Simulation summary

GGA-PBEsol predicts that NiAu in R-3m has a calculated electronic band gap of 0.00 eV. GGA-PBE predicts that thiospinel NiCo₂S₄ (-2.4% biaxial strain in the (110) plane) has a near-Fermi-level density of states (DOS, window half-width ≈ 0.4 eV) of 0.505 states/eV per atom. GGA-PBEsol predicts that monoclinic Ni1 Ru1 Si2 in #4 (-1% uniaxial strain along [001]) has a cell volume per atom of 11.9 Å^3/atom. GGA-PBE gives Ta5NbC6 in P-6 a crystal density of 12.09 g/cm³, a mean nearest-neighbour distance of 2.171 angstrom, a cell parameter a of 5.302 angstrom, a unit cell dimension c of 6.036 angstrom and a ⟨d_NN⟩ (C site, 5-fold coordination) of 2.196 angstrom. PBE+U predicts that rhombohedral Ba4 Mn1 O12 Os2 in #160 has a maximum site-projected spin moment of 4.390 μ_B. MACE-MPA-0 (machine-learned potential) predicts that rhombohedral Co1 Fe6 Mn1 in #166 has an elastic tensor component C44 of 80.87 GPa. PBE+U gives Rb2MnOF4 in Cmcm a formation enthalpy of -2.60 eV/atom. SCAN gives AgLiZnS2 in I-4m2 (remark: doubtful: it includes the strain energy of another functional's geometry) a formation enthalpy of -0.60 eV/atom. r²SCAN gives orthorhombic N4 Ta3 W1 in #44 (+1% biaxial strain in the (010) plane) a longest Ta bond length in the first coordination shell of 2.240 angstrom and a lattice strain perpendicular to the (010) planes of -0.466 %. GGA-PBEsol predicts that orthorhombic Re2 Ta1 Ti1 in #47 (-1% biaxial strain in the (010) plane) has a near-Fermi-level density of states (DOS, window half-width ≈ 0.2 eV) of 0.488 states/eV per atom, a Fermi velocity averaged over the Fermi surface of 6.185 10⁵ m/s, an elastic strain energy of 4.186 meV per atom and an average of the two in-plane principal stresses (tension taken as positive) of -4.402 GPa. r2SCAN+rVV10 predicts that a 2D form of Mg1 O2 Pb1 has an electron affinity χ of 1.94 eV. GGA-PBE gives ZnSn2GeO4 in Cm (+1.2% biaxial strain in the (100) plane) a cell volume per atom of 17.5 Å^3/atom. GGA-PBEsol gives hexagonal Mn1 Te1 in #194 a cell parameter a of 3.988 angstrom, a unit cell dimension c of 6.240 angstrom, a crystal density of 7.053 g/cm³, a mean nearest-neighbour distance of 2.781 angstrom, a shortest bond length from Mn to its first coordination sphere of 2.781 angstrom and a longest Mn bond length in the first coordination shell of 3.120 angstrom. Experimentally, it has a = 4.132, c = 6.712 Å (NiAs type) and a density of 6 g/cm³ (hexagonal, 298 K). GGA-PBEsol predicts that orthorhombic Hf1 N1 Zr1 in #65 (-1% uniaxial strain along [010]) has a cell volume per atom of 15.3 Å^3/atom. PET-MAD-S 1.6 (machine-learned potential) gives tetragonal Cl4 F2 K3 Sc1 in #139 a lowest zone-centre optic mode frequency (negative when imaginary) of -43.43 cm^-1. GW (G₀W₀@PBE) gives zinc-blende GaN (+2.4% biaxial strain in the (110) plane) a calculated smallest direct gap of 2.395 eV. In the lab, unstrained GaN (β, F-43m) shows a band gap of 3.23 eV (300 K, direct).